First-principles data

a free-standing (100) film of 6 cation layers cut from monoclinic (P21/c) HfO2, bare by r²SCAN+rVV10 (remark: not checked against measurements) → mean bond length in cation layer 1 (counted from the surface, mean of both faces) 2.074 Å, mean bond length in cation layer 2 (counted from the surface, mean of both faces) 2.121 Å, mean bond length in cation layer 3 (counted from the surface, mean of both faces) 2.126 Å
a free-standing (101) film of 5 cation layers cut from tetragonal (P42/nmc) ZrO2, indexed on a 3.6 × 3.6 × 5.2 Å cell, with 1 × (O replaced by 2 Cl) on each face per 45 Å² cell by r²SCAN+rVV10 (remark: not checked against measurements) → mean bond length in cation layer 1 (counted from the surface, mean of both faces) 2.177 Å, mean bond length in cation layer 2 (counted from the surface, mean of both faces) 2.157 Å, mean bond length in cation layer 3 (counted from the surface, mean of both faces) 2.159 Å